Compound & Symmetry & Functional & Computed band gap [eV] \\
\hline
Y$_{8}$Al & I4/mmm & HSE & 0.0 \\
Ca$_{2}$AgPdZn & C2/c & HSE & 0.0 \\
Hf$_{2}$Nb$_{3}$TiC$_{6}$ & C2/m & GGA-PBEsol & 0.0 \\
Na$_{2}$Li$_{2}$V$_{4}$SeS$_{7}$ & Cm & HSE & 0.7 \\